Compound & Space group & Theory & Remark & net spin moment [μ_B/atom] \\
\hline
tetragonal Sc₂Ni₂In intermetallic & P4/mbm & r2SCAN & - & 0.00 \\
Y3Sc2Al3O12 & Ia-3d & r2SCAN & - & 0.00 \\
zeta-Ta₄C₃ & R3̄m & r2SCAN & - & 0.00 \\
orthorhombic CdGaON & Pca2₁ & r2SCAN+D4 & - & 0.00 \\
monoclinic iridium antimonide IrSb₂ & P2₁/c & r2SCAN+rVV10 & - & 0.00 \\
CeSc3(BO3)4 & R32 & r2SCAN & the magnetic order is undecided & 0.05 \\
monoclinic neodymium yttrium bromide NdYBr₃ & C2/m & r2SCAN+rVV10 & 4f moments left out & 0.00 \\
rhombohedral Mo₃Se₃Br & R3̄ & r2SCAN+rVV10 & the magnetic order is undecided & 0.13 \\
rhombohedral platinum telluride PtTe & R3̄m & vdW-DF-cx & - & 0.00 \\
monoclinic Pd₄AuBi intermetallic & C2/m & r2SCAN & - & 0.00 \\
rhombohedral Sb₃Te₂ & R3̄m & r2SCAN+rVV10 & - & 0.00 \\
tetragonal potassium rhodium phosphide KRh₂P₂ & I4/mmm & r2SCAN & - & 0.00 \\
monoclinic LaYO₂(O₂) & P2₁/m & HSE06 & - & 0.00 \\
orthorhombic silicon monotelluride & Cmc2₁ & rev-vdW-DF2 & - & 0.00 \\
cubic RuRh₇ intermetallic & Fm3̄m & r2SCAN & - & 0.00 \\
Tl2DyCl5 & Pnma & r2SCAN+rVV10 & 4f moments left out & 0.00 \\
monoclinic Cu₂ZnSnTe₃Se & Cm & HSE06 & - & 0.00 \\
tetragonal terbium magnesium sulfide Tb₂MgS₄ & I4̄2d & r2SCAN & 4f moments left out & 0.00 \\
tetragonal ordered Ag₂Te₀.₅S₂.₅ & I4/m & r2SCAN+rVV10 & - & 0.00 \\
Th3C2Br & P63/mmc & r2SCAN & - & 0.00 \\
orthorhombic BaPb₆Sn₂ intermetallic & Immm & r2SCAN & - & 0.00 \\
monoclinic In₅P₃Te₃ & Cm & r2SCANh & - & 0.00 \\
Ta5Se2 & I4/mmm & r2SCAN+rVV10 & - & 0.00 \\
A-type thulium oxyorthosilicate & - & r2SCAN & 4f moments left out & 0.00 \\